DFT results

an extra carbon atom in an interstitial position near the Al2O3/SiC(0001) boundary (4H polytype) (1.7 Å into the amorphous Al2O3 from interface 2, the C face, (000-1), of 4H-SiC against Al2O3, bonded to 1 Al + 2 O at charge 0, bonded to 2 Al + 1 O at charge -4) was studied in HISS (remark: one site in one model; includes a wider rearrangement of the stack; its rebonding leaves an atom further out short of a bond; involves a charge that breaks a bond of the interface's own; the defect moves or rebonds away from this site; not converged with the cell's size; the same calculation in HSE06 missed its lab check), where its defect level (0/-1) above EV of 4H-SiC equals 1.34 eV and its defect level (-1/-2) above EV of 4H-SiC equals 1.48 eV. N on Si's site near the interface of SiO2 on the polar faces of 4H-SiC (0.6 Å into the 4H-SiC from interface 2, the C face, (000-1), of 4H-SiC against SiO2, at a site bonded to 4 C) was studied in HISS (remark: one site in one model; includes a wider rearrangement of the stack; the same calculation in HSE06 missed its lab check), where its defect level (+1/0) above EV of 4H-SiC equals 2.02 eV and its defect level (0/-1) above EV of 4H-SiC equals 3.08 eV.